When Cr_Se (site 1 of 2) in 3R-gallium selenide (sublattice concentration 1/14) is calculated with DFT (LDA), the M_tot per cell is 4 μ_B and the maximum site-projected spin moment is 3.409 μ_B.
We ran DFT-r2SCAN on Va_Cs (q = 0) in cesium chloride CsCl2 (P-1, #2) (30 atoms/cell) and found that its M_tot per cell is 1 μ_B and its maximum site-projected spin moment is 0.296 μ_B.
When As substituting for Ge in Y2GeO5 (C2/c) (1 in 4) is calculated with DFT-PBEsol, the M_tot per cell is 1 μ_B and the maximum site-projected spin moment is 0.220 μ_B.
We ran r²SCAN+D3(BJ)-ATM on Tl_Cd in ordered Mg0.75Cd0.25S (P-43m, #215) (sublattice concentration 1/8) and found that its M_tot per cell is 1 μ_B and its maximum site-projected spin moment is 0.220 μ_B.
When Sb substituting for Se (site 4 of 8) in Cd4HgZn3Se8 (P3m1) (1 in 24) is calculated with DFT-PBEsol (remark: doubtful: the moment doesn't fit the electron count, so bands are partly filled on this k-mesh), the M_tot per cell is 0.513 μ_B and the maximum site-projected spin moment is 0.111 μ_B.
We ran DFT-r2SCAN on Al substituting for Ta in M-type LuTaO4 (C2/c) (1 in 4) and found that its M_tot per cell is 2 μ_B and its maximum site-projected spin moment is 0.647 μ_B.
When Mn_Cu in MgCu2SiSe4 (Pmn21, #31) (sublattice concentration 1/8) is calculated with DFT-r2SCAN, the M_tot per cell is 4.074 μ_B and the maximum site-projected spin moment is 4.056 μ_B.
We ran DFT (LDA) on Va_In (q = 0) (site 2 of 4) in In4Ga2Se5S (P3m1, #156) (36 atoms/cell) (remark: doubtful: the moment doesn't fit the electron count, so bands are partly filled on this k-mesh) and found that its M_tot per cell is 0.556 μ_B and its maximum site-projected spin moment is 0.173 μ_B.
When Fe substituting for Cd in CdP2 (Pna21) (12.5% Fe) is calculated with DFT-PBEsol, the M_tot per cell is 4 μ_B and the maximum site-projected spin moment is 2.859 μ_B.
When Au_Mg (site 2 of 2) in MgS (magnesium sulfide) (Pmmn, #59) (sublattice concentration 1/24) is calculated with r²SCAN+D4, the M_tot per cell is 1 μ_B and the maximum site-projected spin moment is 0.293 μ_B.
When Na_Ba in barium calcium sulfide Ba2CaS3 (P-3m1, #164) (sublattice concentration 1/8) is calculated with DFT-HSE06 (remark: doubtful), the M_tot per cell is 0.250 μ_B and the maximum site-projected spin moment is 0.024 μ_B.
We ran DFT-PBEsol on a neutral Si-on-Ni antisite (next to 8 Ni and 2 Si) in YNi11Si (C2/m) (26-atom cell) (remark: doubtful) and found that its M_tot per cell is 0.000 μ_B.
We ran DFT (LDA) on Rb_Sr (q = 0) in rubidium strontium calcium arsenide Rb2SrCaAs2 (P-4m2, #115) (24 atoms/cell) and found that its M_tot per cell is 0.999 μ_B and its maximum site-projected spin moment is 0.087 μ_B.
We ran DFT-r2SCAN on a neutral O vacancy (next to 3 Fe and 1 Zr) in Fe2ZrO5 (Cmcm) (48-atom cell) (remark: doubtful: the moment doesn't fit the electron count, so bands are partly filled on this k-mesh) and found that its M_tot per cell is 1.753 μ_B and its maximum site-projected spin moment is 3.984 μ_B.
We ran DFT-r2SCAN on Sb substituting for Mg in MgZn2S2Se (Imm2) (1 in 9) and found that its M_tot per cell is 1 μ_B and its maximum site-projected spin moment is 0.280 μ_B.
We ran PBEsol+U on a neutral Mg vacancy (6-fold site) in Mg2CuTeO6 (P1) (30-atom cell) (remark: doubtful) and found that its M_tot per cell is 2.998 μ_B.